First-principles data

(110) MgZr₂Pt surface in P4mm, No. 99, thickness t = 4.7 Å by PBEsol -> calculated E_gap 0.00 eV
ZnAl₂Se₂S₂ in P4̄2m, No. 111 by r²SCAN0 -> calculated E_gap 4.19 eV
ilmenite-type ZnGeO3 in R-3, (10-11) surface, 12.4 Å film by r2SCAN -> calculated E_gap 2.41 eV
(101̄0) Mg₃TiRh₄ surface in R3̄m, No. 166, thickness t = 5.0 Å by r2SCAN -> calculated E_gap 0.00 eV